{"formula": "LaNiGe2Si", "sg": "I4mm", "xc": "MS0", "density of states within about 0.2 eV of the Fermi level [states/eV per atom]": 0.235}
{"formula": "TiNBr", "sg": "R-3m", "xc": "HSE06+D3(BJ)", "lowest optical phonon at the zone centre (negative if imaginary) [cm⁻¹]": 89.49}
{"formula": "AgCu", "sg": "Pm-3m", "case": "cell parameters taken from PdCu", "xc": "PBEsol", "remark": "doubtful", "mean Fermi velocity [10⁵ m/s]": 11.16}
{"formula": "K2BaSrI6", "sg": "R3", "xc": "WC", "theoretical band gap [eV]": 4.0}